MoFeO4 (No. 215) was studied in HSE06, where its calculated band gap equals 2.6 eV.